DFT results

Formula & Symmetry & Functional & Volume [Å³ per atom] \\
\hline
CaZr$_2$Pd$_9$ & No. 123 & r2SCAN & 16.3 \\
YGaAl$_2$ & No. 63 & r2SCAN & 20.5 \\
Hf$_2$TiSi$_2$ & No. 127 & r2SCAN & 17.2 \\
Na$_3$PdAs$_3$ & No. 12 & r2SCAN & 21.1 \\
YFeIn & No. 12 & r2SCAN & 21.8 \\
Cs$_4$Ca$_3$Cl$_{10}$ & No. 139 & r2SCAN+rVV10 & 32.5 \\
Na2HoErS4 & P2/m & r2SCAN & 22.2 \\
ZrRhPdGa & No. 216 & r2SCAN & 16.0 \\